surface reaction Al(CH3)2F_ads → Al(CH3)F_ads + CH3_ads over Rh(100); RPBE//rev-vdW-DF2 (remark: no saddle, as the path falls straight to the products; a reactant or product has no intact minimum); energy of the proposed path's top relative to the gas-phase reactant: -0.16 eV